DFT-HSE06 run on orthorhombic BaSbO2Cl (Cmcm), (100) surface, d_slab = 5.8 Å finished: average distance from each atom to its closest neighbor = 2.354 Å, slab thickness between the outermost nuclei = 9.921 Å, shortest interatomic distance d_min = 1.961 Å
DFT (LDA) run on rhombohedral In7P6As (R3m), lead at the indium position (site 2 of 7), 1 of 21 replaced (remark: doubtful) finished: total spin moment per cell = 0.037 μB, largest single-site spin moment (m_max) = 0.008 μB
DFT-r2SCAN run on triclinic Cu2HfSe2Te (P-1), iodine at the selenium position (next to 3 Cu and 1 Hf), 1 of 8 replaced finished: cell length a = 3.952 Å, lattice constant b = 7.259 Å, lattice parameter c = 10.08 Å, average distance from the dopant site to its 4 nearest neighbors = 2.745 Å, relative change in mean atomic volume = 0.938 %
DFT-r2SCAN run on trigonal SnPb2P2Se6 (P3) finished: crystallographic density Dx = 5.652 g/cc, average distance from each atom to its closest neighbor = 2.482 Å, cell length a = 7.368 Å, lattice parameter c = 6.680 Å, mean interatomic distance between tin and its 6 nearest neighbouring atoms = 3.107 Å, mean interatomic distance between lead and its 6 nearest neighbouring atoms = 3.100 Å
DFT-r2SCAN run on rhombohedral Pd2Te3 (R-3m), neutral native palladium interstitial, supercell of 35 atoms finished: density of states within about 0.4 eV of the Fermi energy = 0.516 states/eV per atom
N12-SX run on monoclinic SnHfSe3 (P2_1/m) finished: calculated minimum vertical band gap = 0.586 eV
r²SCAN+rVV10 run on tetragonal VTaO4 (I4_1md) finished: largest single-site spin moment (m_max) = 1.611 μB
MACE-MPA-0 (machine-learned potential) run on H4Pb2CuO4Cl2 (P4mm), Se substituting for Cl (1-fold site), 1 in 4 finished: substitution energy = 2.09 eV
DFT-r2SCAN run on hexagonal Ti2W2AlC3 (P6_3mc), tantalum at the titanium position (6-fold site), with 25% tantalum finished: cell length a = 3.062 Å, lattice parameter c = 23.62 Å, average distance from the dopant site to its 6 nearest neighbors = 2.205 Å, relative change in mean atomic volume = 1.790 %
DFT-HSE06 run on InAsS3, P substituting for As in a sheet, 1 in 4 finished: EA = 4.73 eV
DFT-r2SCAN run on trigonal Ni2AgAl3 (P3m1), neutral nickel vacancy (6-fold site), supercell of 24 atoms finished: density of states within about 0.4 eV of the Fermi energy = 0.474 states/eV per atom
EAM (force field) run on tetragonal WMo2Co2 (I4mm) finished: atomic volume = 14.2 A^3/atom
AM05 run on monoclinic Sr2GeO4 (P2_1/m), (100) surface, d_slab = 10.8 Å (remark: doubtful: it includes the strain energy of another functional's geometry) finished: specific surface energy = 0.67 J m⁻²
DFT-r2SCAN run on tetragonal MoPd9Ag2 (P4/mmm), copper at the palladium position (site 1 of 4), 1 of 18 replaced finished: cell length a = 3.923 Å, lattice parameter c = 11.82 Å, average distance from the dopant site to its 12 nearest neighbors = 2.695 Å, relative change in mean atomic volume = -0.676 %
DFT-r2SCAN run on WMoCrC3 (P3m1), (11-20) surface, 4.3 Å film finished: work function Φ = 4.39 eV
PBEsol+DMFT run on RuPdO4, (010) film, about 10 Å thick ({110} on the underlying tetragonal axes), with N for the outermost O finished: largest long-lived d-shell local moment in the paramagnetic state = 1.038 μB, largest equal-time local magnetic moment of any d shell = 1.792 μB